formula  theory  smallest bond length between B of the adsorbate and Ru of the surface [Å]  B–F bond length in the adsorbate [Å]
BF adsorbed on Ru(0001)  rev-vdW-DF2  2.15  1.32